{"formula": "Li2PuAt6", "sg": "P-31m, No. 162", "xc": "r2SCAN+rVV10", "volume per atom [Å³ per atom]": 38.5}
{"formula": "PbRuF7", "sg": "P-1, No. 2", "xc": "r2SCAN+rVV10", "volume per atom [Å³ per atom]": 13.2}
{"formula": "Hf2WO4(PO4)2", "sg": "Pbcn, No. 60", "xc": "r2SCAN", "volume per atom [Å³ per atom]": 15.6}
{"formula": "La2Ir3Al9", "sg": "C2/c", "xc": "r2SCAN", "volume per atom [Å³ per atom]": 17.5}
{"formula": "Sr4Pt3Cu", "sg": "Pmm2, No. 25", "xc": "r2SCAN", "volume per atom [Å³ per atom]": 26.7}
{"formula": "Rb4CoO4", "sg": "P-1, No. 2", "xc": "r2SCAN+U", "volume per atom [Å³ per atom]": 20.9}
{"formula": "Sr2Au6AlSi", "sg": "R-3m, No. 166", "xc": "r2SCAN", "volume per atom [Å³ per atom]": 22.7}
{"formula": "CsLiCd2Cl6", "sg": "C2/c, No. 15", "xc": "r2SCAN+rVV10", "volume per atom [Å³ per atom]": 32.5}
{"formula": "MnRh6Sn", "sg": "P4/mmm, No. 123", "xc": "r2SCAN", "volume per atom [Å³ per atom]": 14.4}
{"formula": "Rh2SnP", "sg": "P2_1/c, No. 14", "xc": "r2SCAN", "volume per atom [Å³ per atom]": 15.9}
{"formula": "KCaCrO4", "sg": "P2_1/m, No. 11", "xc": "r2SCAN+U", "volume per atom [Å³ per atom]": 16.1}
{"formula": "Y2ScZn", "sg": "P4mm, No. 99", "xc": "r2SCAN", "volume per atom [Å³ per atom]": 25.9}